Simulation summary

1. cubic CoAl (space group Pm-3m), free-standing (110) nanofilm (thickness 1.2 nm), 6 atomic layers, with 8.9 N atoms/nm² adsorbed in an ordered layer on the top face, 300 K, current along [1-10]: RPBE on rescaled PBEsol geometries (remark: not checked against measurements) width-normalised ballistic conductance for a chemical potential shift of -0.2 eV 6.27 G₀/nm, width-normalised ballistic conductance for a chemical potential shift of -0.1 eV 5.69 G₀/nm, width-normalised ballistic conductance for a chemical potential shift of +0.1 eV 5.82 G₀/nm, width-normalised ballistic conductance for a chemical potential shift of +0.2 eV 7.42 G₀/nm
2. orthorhombic TiSi2 (space group Fddd), free-standing (111) nanofilm (thickness 0.87 nm), with a the shortest axis and c the longest, 14 atomic layers, both faces Si-terminated and cut 0.28 Å above the next Si layer, 300 K, current along [1-10]: r2SCAN meta-GGA (remark: not checked against measurements; partly reconstructed from the ideal cut) width-normalised ballistic conductance for a chemical potential shift of -0.2 eV 5.39 G₀/nm, width-normalised ballistic conductance for a chemical potential shift of -0.1 eV 4.94 G₀/nm, width-normalised ballistic conductance for a chemical potential shift of +0.1 eV 4.59 G₀/nm, width-normalised ballistic conductance for a chemical potential shift of +0.2 eV 4.01 G₀/nm
3. cubic Mo (space group Im-3m), free-standing (110) nanofilm (thickness 2.23 nm), 10 atomic layers, 300 K, current along [001]: PBEsol + non-self-consistent spin-orbit coupling on rescaled r2SCAN geometries (remark: not checked against measurements) width-normalised ballistic conductance for a chemical potential shift of -0.2 eV 37.6 G₀/nm, width-normalised ballistic conductance for a chemical potential shift of -0.1 eV 37.5 G₀/nm, width-normalised ballistic conductance for a chemical potential shift of +0.1 eV 38.8 G₀/nm, width-normalised ballistic conductance for a chemical potential shift of +0.2 eV 41.7 G₀/nm
4. tetragonal Al3Ti (space group I4/mmm), free-standing (112) nanofilm (thickness 1.14 nm), D022 structure, 5 atomic layers, 300 K, current along [11-1]: r2SCAN meta-GGA (remark: not checked against measurements; magnetic here, unlike the bulk, perhaps spuriously; functionals differ widely on its moments) width-normalised ballistic conductance for a chemical potential shift of -0.2 eV 6.47 G₀/nm, width-normalised ballistic conductance for a chemical potential shift of -0.1 eV 6.41 G₀/nm, width-normalised ballistic conductance for a chemical potential shift of +0.1 eV 6.02 G₀/nm, width-normalised ballistic conductance for a chemical potential shift of +0.2 eV 5.74 G₀/nm
5. cubic CoSi2 (space group Fm-3m), free-standing (111) nanofilm (thickness 0.61 nm), 6 atomic layers, both faces Si-terminated and cut 0.77 Å above the next Co layer, with 8.2 N atoms/nm² adsorbed in an ordered layer on the top face, 300 K, current along [10-1]: r2SCAN meta-GGA (remark: not checked against measurements; the adsorbed layer is unstable against desorbing as molecules) width-normalised ballistic conductance for a chemical potential shift of -0.2 eV 5.94 G₀/nm, width-normalised ballistic conductance for a chemical potential shift of -0.1 eV 5.51 G₀/nm, width-normalised ballistic conductance for a chemical potential shift of +0.1 eV 4.66 G₀/nm, width-normalised ballistic conductance for a chemical potential shift of +0.2 eV 4.11 G₀/nm
6. cubic Rh (space group Fm-3m), free-standing (111) nanofilm (thickness 1.76 nm), 8 atomic layers, with 8 H atoms/nm² adsorbed in an ordered layer on the top face, 300 K, current along [10-1]: PBEsol on rescaled r2SCAN geometries (remark: not checked against measurements; functionals differ widely on its moments) width-normalised ballistic conductance for a chemical potential shift of -0.2 eV 39.6 G₀/nm, width-normalised ballistic conductance for a chemical potential shift of -0.1 eV 38.2 G₀/nm, width-normalised ballistic conductance for a chemical potential shift of +0.1 eV 39.0 G₀/nm, width-normalised ballistic conductance for a chemical potential shift of +0.2 eV 38.0 G₀/nm
7. Ir (space group Fm-3m), free-standing 3.08 nm thick (100) film, 16 atomic layers, 300 K, current along [001]: PBEsol + non-self-consistent spin-orbit coupling on rescaled r2SCAN geometries (remark: not checked against measurements) width-normalised ballistic conductance for a chemical potential shift of -0.2 eV 61.4 G₀/nm, width-normalised ballistic conductance for a chemical potential shift of -0.1 eV 61.8 G₀/nm, width-normalised ballistic conductance for a chemical potential shift of +0.1 eV 62.3 G₀/nm, width-normalised ballistic conductance for a chemical potential shift of +0.2 eV 63.3 G₀/nm
8. cubic RuAl (space group Pm-3m), free-standing (110) nanofilm (thickness 1.05 nm), 5 atomic layers, with 7.9 H atoms/nm² adsorbed in an ordered layer on the top face, 300 K, current along [001]: PBEsol on rescaled r2SCAN geometries (remark: not checked against measurements; functionals differ widely on its moments) ballistic conductance divided by width (G_b/W) 13.3 G₀/nm, Sharvin conductance per unit cross section G_Sh/A 0.982 ×10¹⁵ S/m², ratio of ballistic conductance per cross-sectional area to that of the bulk 0.767, electrical conductivity normalized to the bulk value for the same constant relaxation time 0.569, fraction of the adsorbate-free film's ballistic conductance along the same lattice direction 0.838
9. MoSi2 (space group I4/mmm), free-standing 0.78 nm thick (001) film, 6 atomic layers, both faces Si-terminated and cut 1.29 Å above the next Mo layer, 300 K, current along [010]: r2SCAN meta-GGA (remark: not checked against measurements; very sensitive to the Fermi level) width-normalised ballistic conductance for a chemical potential shift of -0.2 eV 8.06 G₀/nm, width-normalised ballistic conductance for a chemical potential shift of -0.1 eV 5.00 G₀/nm, width-normalised ballistic conductance for a chemical potential shift of +0.1 eV 3.76 G₀/nm, width-normalised ballistic conductance for a chemical potential shift of +0.2 eV 5.19 G₀/nm
10. NiSi2 (space group Fm-3m), free-standing 0.38 nm thick (110) film, 2 atomic layers, 300 K, current along [001]: RPBE on rescaled r2SCAN geometries (remark: not checked against measurements) ballistic conductance divided by width (G_b/W) 3.26 G₀/nm, Sharvin conductance per unit cross section G_Sh/A 0.652 ×10¹⁵ S/m², ratio of ballistic conductance per cross-sectional area to that of the bulk 1.15, electrical conductivity normalized to the bulk value for the same constant relaxation time 1.04
11. cubic IrAl (space group Pm-3m), free-standing (110) nanofilm (thickness 1.06 nm), 5 atomic layers, with 7.9 H atoms/nm² adsorbed in an ordered layer on the top face, 300 K, current along [001]: RPBE on rescaled r2SCAN geometries (remark: not checked against measurements) ballistic conductance divided by width (G_b/W) 8.48 G₀/nm, Sharvin conductance per unit cross section G_Sh/A 0.613 ×10¹⁵ S/m², ratio of ballistic conductance per cross-sectional area to that of the bulk 1.78, electrical conductivity normalized to the bulk value for the same constant relaxation time 1.72, fraction of the adsorbate-free film's ballistic conductance along the same lattice direction 0.790
12. TiN (space group Fm-3m), free-standing 1.83 nm thick (111) film, 15 atomic layers, both faces Ti-terminated, 300 K, current along [10-1]: PBEsol on rescaled r2SCAN geometries (remark: not checked against measurements) ballistic conductance divided by width (G_b/W) 15.1 G₀/nm, Sharvin conductance per unit cross section G_Sh/A 0.641 ×10¹⁵ S/m², ratio of ballistic conductance per cross-sectional area to that of the bulk 0.505, electrical conductivity normalized to the bulk value for the same constant relaxation time 0.265, majority-spin fraction of the ballistic conductance 42 %
13. NiAl (space group Pm-3m), free-standing 3.04 nm thick (110) film, 15 atomic layers, with 8.6 N atoms/nm² adsorbed in an ordered layer on the top face, 300 K, current along [1-10]: PBEsol on rescaled r2SCAN geometries (remark: not checked against measurements) width-normalised ballistic conductance for a chemical potential shift of -0.2 eV 24.1 G₀/nm, width-normalised ballistic conductance for a chemical potential shift of -0.1 eV 24.3 G₀/nm, width-normalised ballistic conductance for a chemical potential shift of +0.1 eV 24.7 G₀/nm, width-normalised ballistic conductance for a chemical potential shift of +0.2 eV 24.6 G₀/nm
14. tetragonal TaP (space group I4_1md), free-standing (001) nanofilm (thickness 1.71 nm), 12 atomic layers, unlike faces with the top one Ta-terminated, 300 K, current along the more conductive in-plane <100> axis: PBEsol on rescaled r2SCAN geometries (remark: not checked against measurements; functionals differ widely on its moments) width-normalised ballistic conductance for a chemical potential shift of -0.2 eV 12.1 G₀/nm, width-normalised ballistic conductance for a chemical potential shift of -0.1 eV 12.7 G₀/nm, width-normalised ballistic conductance for a chemical potential shift of +0.1 eV 9.20 G₀/nm, width-normalised ballistic conductance for a chemical potential shift of +0.2 eV 7.41 G₀/nm
15. cubic Ag (space group Fm-3m), free-standing (100) nanofilm (thickness 1.85 nm), 9 atomic layers, 300 K, current along [011]: RPBE on rescaled r2SCAN geometries (remark: not checked against measurements) ballistic conductance divided by width (G_b/W) 20.2 G₀/nm, Sharvin conductance per unit cross section G_Sh/A 0.827 ×10¹⁵ S/m², ratio of ballistic conductance per cross-sectional area to that of the bulk 0.954, electrical conductivity normalized to the bulk value for the same constant relaxation time 0.881
16. hexagonal MoP (space group P-6m2), free-standing (0001) nanofilm (thickness 0.8 nm), 5 atomic layers, both faces Mo-terminated, with 5.5 O atoms/nm² adsorbed in an ordered layer on the top face, 300 K, current along [11-20]: PBEsol on rescaled r2SCAN geometries (remark: not checked against measurements) width-normalised ballistic conductance for a chemical potential shift of -0.2 eV 7.60 G₀/nm, width-normalised ballistic conductance for a chemical potential shift of -0.1 eV 7.18 G₀/nm, width-normalised ballistic conductance for a chemical potential shift of +0.1 eV 5.20 G₀/nm, width-normalised ballistic conductance for a chemical potential shift of +0.2 eV 4.70 G₀/nm
17. cubic CoSi (space group P2_13), free-standing (100) nanofilm (thickness 1.1 nm), 20 atomic layers, both faces Co/Si-terminated and cut 0.87 Å above the next Co/Si layer, with 5.2 O atoms/nm² adsorbed in an ordered layer on the top face, 300 K, current along the more conductive in-plane <100> axis: PBEsol on rescaled r2SCAN geometries (remark: not checked against measurements) width-normalised ballistic conductance for a chemical potential shift of -0.2 eV 3.57 G₀/nm, width-normalised ballistic conductance for a chemical potential shift of -0.1 eV 2.53 G₀/nm, width-normalised ballistic conductance for a chemical potential shift of +0.1 eV 3.50 G₀/nm, width-normalised ballistic conductance for a chemical potential shift of +0.2 eV 3.06 G₀/nm
18. RhAl (space group Pm-3m), free-standing 1.94 nm thick (100) film, 13 atomic layers, both faces Al-terminated, 300 K, current along [011]: PBEsol on rescaled r2SCAN geometries (remark: not checked against measurements) width-normalised ballistic conductance for a chemical potential shift of -0.2 eV 10.6 G₀/nm, width-normalised ballistic conductance for a chemical potential shift of -0.1 eV 12.9 G₀/nm, width-normalised ballistic conductance for a chemical potential shift of +0.1 eV 16.3 G₀/nm, width-normalised ballistic conductance for a chemical potential shift of +0.2 eV 18.4 G₀/nm
19. tetragonal CuAl2 (space group I4/mcm), free-standing (110) nanofilm (thickness 0.57 nm), 5 atomic layers, both faces Al-terminated and cut 1.35 Å above the next Al layer, with 4.9 O atoms/nm² adsorbed in an ordered layer on the top face, 300 K, current along [1-1-1]: RPBE on rescaled r2SCAN geometries (remark: not checked against measurements) width-normalised ballistic conductance for a chemical potential shift of -0.2 eV 1.91 G₀/nm, width-normalised ballistic conductance for a chemical potential shift of -0.1 eV 2.29 G₀/nm, width-normalised ballistic conductance for a chemical potential shift of +0.1 eV 3.92 G₀/nm, width-normalised ballistic conductance for a chemical potential shift of +0.2 eV 4.62 G₀/nm
20. hexagonal Ru (space group P6_3/mmc), free-standing (0001) nanofilm (thickness 1.71 nm), 8 atomic layers, 300 K, current along [11-20]: PBEsol + non-self-consistent spin-orbit coupling on rescaled r2SCAN geometries (remark: not checked against measurements) width-normalised ballistic conductance for a chemical potential shift of -0.2 eV 34.5 G₀/nm, width-normalised ballistic conductance for a chemical potential shift of -0.1 eV 33.6 G₀/nm, width-normalised ballistic conductance for a chemical potential shift of +0.1 eV 33.9 G₀/nm, width-normalised ballistic conductance for a chemical potential shift of +0.2 eV 34.9 G₀/nm
21. cubic Mo3Si (space group Pm-3n), free-standing (110) nanofilm (thickness 0.43 nm), 5 atomic layers, both faces Si-terminated, 300 K, current along [001]: r2SCAN meta-GGA (remark: not checked against measurements) width-normalised ballistic conductance for a chemical potential shift of -0.2 eV 3.94 G₀/nm, width-normalised ballistic conductance for a chemical potential shift of -0.1 eV 3.49 G₀/nm, width-normalised ballistic conductance for a chemical potential shift of +0.1 eV 2.20 G₀/nm, width-normalised ballistic conductance for a chemical potential shift of +0.2 eV 1.91 G₀/nm
22. Ta (space group Im-3m), free-standing 0.7 nm thick (110) film, 3 atomic layers, 300 K, current along [1-1-1]: PBEsol on rescaled r2SCAN geometries (remark: not checked against measurements) ballistic conductance divided by width (G_b/W) 13.1 G₀/nm, Sharvin conductance per unit cross section G_Sh/A 1.46 ×10¹⁵ S/m², ratio of ballistic conductance per cross-sectional area to that of the bulk 0.809, electrical conductivity normalized to the bulk value for the same constant relaxation time 0.716
23. NbSi2 (space group P6222), free-standing 0.37 nm thick (10-10) film, 5 atomic layers, both faces Si-terminated and cut 0.66 Å above the next Si layer, 300 K, current along [0001]: PBEsol on rescaled r2SCAN geometries (remark: not checked against measurements) ballistic conductance divided by width (G_b/W) 1.56 G₀/nm, Sharvin conductance per unit cross section G_Sh/A 0.327 ×10¹⁵ S/m², ratio of ballistic conductance per cross-sectional area to that of the bulk 0.931, electrical conductivity normalized to the bulk value for the same constant relaxation time 0.888
24. cubic Cu (space group Fm-3m), free-standing (111) nanofilm (thickness 2.27 nm), 11 atomic layers, 300 K, current along [10-1]: RPBE on rescaled r2SCAN geometries (remark: not checked against measurements) width-normalised ballistic conductance for a chemical potential shift of -0.2 eV 33.0 G₀/nm, width-normalised ballistic conductance for a chemical potential shift of -0.1 eV 33.3 G₀/nm, width-normalised ballistic conductance for a chemical potential shift of +0.1 eV 34.2 G₀/nm, width-normalised ballistic conductance for a chemical potential shift of +0.2 eV 34.1 G₀/nm